First-principles data

At the HSE06 on r2SCAN geometries level, an O atom (bonded to 2 Ga and 1 Zn; 2.92 Å from the defect) at an O vacancy holding two H (charge +2; as one H on metal and a hydroxyl; the missing O was bonded to 2 In and 1 Zn; nearest metals In at 2.1 Å, In at 2.1 Å, Zn at 2.6 Å, Zn at 3.6 Å and Zn at 3.6 Å) in amorphous InGaZnO4 of low density (5.53 g/cm³) (remark: such values missed their lab check; a learned potential made the glass) shows a C_Q(¹⁷O) of 5.25 MHz.